formula  case  method  remark  adsorption energy ΔE_ads of the unreacted species (more negative = more strongly bound) [eV]
α-quartz SiO2(0001) with 9.7 × 10¹⁴ F atoms/cm²  etch step (*O)SiF3 + CH3F(g) → *OCH3 + SiF4(g) (CH3F breaking the last Si-O back bond; once the site has reacted with 1 HF), A_cell = 1.44 nm²  HSE06-D3(BJ)//r²SCAN+rVV10  not checked against measurements  -0.21